Computed values

Al4Ge3O12 (P21212) was studied in r2SCAN, where its total magnetic moment per atom equals 0.00 μB/atom.
Na₃Ta₃W₈N₁₆ (No. 166) was studied in r2SCAN+rVV10, where its total magnetic moment per atom equals 0.00 μB/atom.
pyrochlore Y₂Ge₂O₇ was studied in PBEsol, where its total magnetic moment per atom equals 0.00 μB/atom.
WO₃ (No. 197) was studied in r2SCAN+U, where its total magnetic moment per atom equals 0.00 μB/atom.